DFT results

## wurtzite GaAs (P63mc), +1.5% biaxial strain in the (11-20) plane
GFN1-xTB (tight binding) results
lowest optical-branch frequency at the BZ center (negative for an imaginary mode): 49.05 cm⁻¹

## trigonal Sc2LaNO2 (P-3m1, trigonal)
GGA-PBEsol results
lowest optical-branch frequency at the BZ center (negative for an imaginary mode): 128.0 cm⁻¹
e-ph resistivity at 300 K (I ∥ ab): 10.16 μΩ·cm
ρc (phonon-limited, 300 K): 17.24 μΩ·cm
electron-phonon coupling strength λ: 0.205
mean free path of electrons at 300 K: 16.88 nm

## tetragonal In2Ru (P4/mmm, tetragonal)
MACE-MPA-0 (machine-learned potential) results
lowest optical-branch frequency at the BZ center (negative for an imaginary mode): 81.02 cm⁻¹

## cubic GaCoHfMg (F-43m, cubic)
HSE06 hybrid DFT results
remark: doubtful: a missing or small moment may come from starting with too little spin, or none
lowest optical-branch frequency at the BZ center (negative for an imaginary mode): 104.4 cm⁻¹

## Au2Cu (P4/nmm)
GGA-PBEsol results
lowest optical-branch frequency at the BZ center (negative for an imaginary mode): 50.75 cm⁻¹

## rhombohedral SnSr4Te5 (R-3m, rhombohedral)
r2SCAN meta-GGA results
lowest optical-branch frequency at the BZ center (negative for an imaginary mode): 32.41 cm⁻¹

## tetragonal Ga6ZnIn (P4/mmm, tetragonal)
HSE06 hybrid DFT results
lowest optical-branch frequency at the BZ center (negative for an imaginary mode): -49.12 cm⁻¹

## MgCdZn2Te4 (R3m)
GGA-PBEsol results
lowest optical-branch frequency at the BZ center (negative for an imaginary mode): 24.46 cm⁻¹

## monoclinic In2B2AsP3 (Pm, monoclinic)
r2SCAN meta-GGA results
lowest optical-branch frequency at the BZ center (negative for an imaginary mode): 45.06 cm⁻¹

## Al5C3N (P63mc), +3% biaxial strain in the (10-10) plane
GGA-PBEsol results
lowest optical-branch frequency at the BZ center (negative for an imaginary mode): 77.70 cm⁻¹
average high-frequency dielectric constant: 7.486
direction-averaged n(0): 2.736

## Ti2W (I4/mmm)
SevenNet-0 (machine-learned potential) results
lowest optical-branch frequency at the BZ center (negative for an imaginary mode): 106.4 cm⁻¹

## tetragonal Fe2CeSi2 (I4/mmm, tetragonal)
GGA-PBEsol results
lowest optical-branch frequency at the BZ center (negative for an imaginary mode): 130.0 cm⁻¹

## monoclinic sodium ozonide (NaO3) (P2_1, monoclinic), at 5 GPa
GGA-PBEsol results
remark: doubtful: the cell's symmetry or starting geometry may have kept it from a lower structure
lowest optical-branch frequency at the BZ center (negative for an imaginary mode): 75.66 cm⁻¹

## tetragonal Ni2ZrAs2 (I4/mmm, tetragonal)
GGA-PBEsol results
lowest optical-branch frequency at the BZ center (negative for an imaginary mode): 113.8 cm⁻¹

## In3Ga5P2As6 (R3m), -0.8% biaxial strain in the (0001) plane
r2SCAN meta-GGA results
lowest optical-branch frequency at the BZ center (negative for an imaginary mode): 27.11 cm⁻¹

## orthorhombic Ni6CuNb (Cmmm, orthorhombic), at 8 GPa
PET-OMat-S (machine-learned potential) results
lowest optical-branch frequency at the BZ center (negative for an imaginary mode): 101.6 cm⁻¹

## orthorhombic GaIn3N2As2 (Cmm2, orthorhombic)
GGA-PBEsol results
lowest optical-branch frequency at the BZ center (negative for an imaginary mode): 60.55 cm⁻¹

## A15 V3Pt (Pm-3n), +1.6% biaxial strain in the (001) plane
HSE06 hybrid DFT results
lowest optical-branch frequency at the BZ center (negative for an imaginary mode): 109.8 cm⁻¹

## tetragonal HgZn2BeTe4 (P-42m, tetragonal)
PET-OMat-S (machine-learned potential) results
lowest optical-branch frequency at the BZ center (negative for an imaginary mode): 35.25 cm⁻¹

## trigonal InNi2PdSb (P3m1, trigonal), at 10 GPa
GGA-PBEsol results
lowest optical-branch frequency at the BZ center (negative for an imaginary mode): 97.50 cm⁻¹

## orthorhombic Hg2BeO3 (Imm2, orthorhombic)
GGA-PBEsol results
lowest optical-branch frequency at the BZ center (negative for an imaginary mode): 18.00 cm⁻¹

## orthorhombic Al4AsBi3 (Pmm2, orthorhombic)
MACE-MPA-0 (machine-learned potential) results
lowest optical-branch frequency at the BZ center (negative for an imaginary mode): 44.09 cm⁻¹

## trigonal Co2NiGe2 (P3m1, trigonal)
HSE06 hybrid DFT results
lowest optical-branch frequency at the BZ center (negative for an imaginary mode): 95.20 cm⁻¹

## trigonal Cu3Hg2Zn (P-3m1, trigonal)
r2SCAN meta-GGA results
lowest optical-branch frequency at the BZ center (negative for an imaginary mode): 53.03 cm⁻¹